Within MS0, Pt3Ag2 (space group P-3m1) is found to have an E_f of 0.02 eV per atom.
Within r2SCAN meta-GGA, Pb4GeTe5 (space group Immm) (lattice parameters set to Pb4SnTe5 values) is found to have a calculated electronic band gap of 0.81 eV.
Within Tersoff (force field), Ge3Si11 (space group R3m) (uniaxial strain ε = +2.4% along [1-100]) is found to have an average volume per atom of 20.8 Å3/atom.
ScMn3Pb2 (space group P-3m1) was studied in PBEsol+DMFT (remark: not the ground state), where its largest long-lived d-shell local moment in the paramagnetic state equals 3.113 μB and its largest instantaneous d-shell magnetic moment equals 3.381 μB.
CsScCdBr6 (space group P312) was studied in LAK (remark: doubtful: it includes the strain energy of another functional's geometry), where its E_f equals -1.85 eV per atom.
Within BEEF-vdW, SrAl (space group R-3m) is found to have a density of states within about 0.2 eV of the Fermi energy of 0.586 states/eV per atom and an average band velocity magnitude at EF of 3.152 10⁵ m/s.
LaCu2InO4 (space group P-3m1) ((0001) in-plane biaxial strain of +3%) was studied in SevenNet-0 (machine-learned potential) (remark: without LO-TO splitting), where its highest-frequency Γ mode without LO–TO splitting equals 730 cm^-1.
ZrPt3B (space group Pm-3m) was studied in GAM (remark: doubtful: the cell is unstable against strain in DFT), where its B0 equals 201 GPa.